AgIn$_3$Te$_4$ in P$\bar{4}$m2
functional: r2SCAN+rVV10
D(E$_F$) with spin-orbit interaction: 0.014 per eV per atom

Nb$_4$ZnC$_2$ in Cmcm
functional: r²SCAN
nearest-neighbour bond length d(Nb–C): 2.17 angstrom
nearest-neighbour bond length d(Nb–Zn): 2.59 angstrom

Sr$_2$TiRuO$_6$ in P4/mmm
functional: r²SCAN
optical absorption per unit volume of a small spherical particle in water between 400 and 700 nm: 5.6 μm²/μm³
optical absorption per unit volume of a small spherical particle in water between 700 and 1350 nm: 10 μm²/μm³

CaSc$_2$Te$_4$ in Imma
functional: r2SCAN shifted to the HSE06 gap+SOC
calculated excess of the optical onset over the energy gap: 0.88 eV
energy at which direct absorption first reaches 10 per micrometre: 2.02 eV
α$_{direct}$ at λ = 589 nm: 13 per μm
ideal solar cell efficiency η (thickness L = 0.5 μm, direct absorption): 12.9 %

SrPtSnSi$_2$ in I4mm
functional: r²SCAN
optical absorption per unit volume of a small spherical particle in water between 400 and 700 nm: 14 μm²/μm³
optical absorption per unit volume of a small spherical particle in water between 700 and 1350 nm: 5.7 μm²/μm³

Ga$_4$SnSb$_2$Te in I$\bar{4}$2m
functional: GW (G0W0 from r2SCAN)
calculated smallest direct band-gap energy E$_g$,dir: 0.73 eV
quasiparticle weight at the valence band maximum: 0.75
quasiparticle weight at the conduction band minimum: 0.76
calculated E$_g$ (with SOC): 0.54 eV
calculated lowest direct bandgap including spin-orbit interaction: 0.54 eV

Tl$_2$SeO$_4$ in P2$_1$2$_1$2$_1$
functional: r²SCAN
mean net atomic charge of Tl from Bader analysis: 0.83 e
mean net atomic charge of Se from Bader analysis: 2.91 e
mean net atomic charge of O from Bader analysis: -1.14 e

PuNi$_4$Cd in F$\bar{4}$3m
functional: r²SCAN
optical dielectric constant (real part, 633 nm): -3.4
dielectric loss factor ε″ at 633 nm wavelength: 22

La$_2$PtZn$_3$Ga$_4$ in P$\bar{4}$m2
functional: r²SCAN
DOS at the Fermi level: 0.38 per eV per atom

La$_3$GaTe$_2$ in Fddd
functional: HSE06
calculated E$_g$ (with SOC): 0.00 eV

Ti2NbSe6 in C2/m
functional: r2SCAN+rVV10
C44: 30.9 GPa
C55: 33.2 GPa
C66: 21.8 GPa
C15: 11.7 GPa
C25: 7.9 GPa
C35: 26.3 GPa

Tl$_3$NbO$_4$ in Imm2
functional: r²SCAN
E$_f$: -1.72 eV per atom

hcp Er
functional: r²SCAN
bare Drude plasma energy: 3.40 eV
minimum principal-axis bare plasma energy ħω_p,min: 3.17 eV
lowest volume plasmon energy E$_p$: 7.48 eV
solar absorptance of an opaque sample: 46 %
T$_{vis}$ of a 10 nm film: 24 %
energy width ΔE of the hyperbolic window: 0.00 eV

Mg$_2$Ni$_3$Zn in P6$_3$/mmc
functional: r²SCAN
average volume per atom: 13.4 Å³ per atom

Sr$_2$CuO$_2$I$_2$ in I4/mmm
functional: r2SCAN+rVV10
magnitude of m$_s$(Cu) with SOC: 0.50 μ_B

Rb$_2$ScPuO$_6$ in Fm$\bar{3}$m
functional: r2SCAN shifted to the HSE06 gap
energy at which direct absorption first reaches 10 per micrometre: 2.87 eV
α$_{direct}$ at λ = 589 nm: 0.00 per μm
ideal solar cell efficiency η (thickness L = 0.5 μm, direct absorption): 6.5 %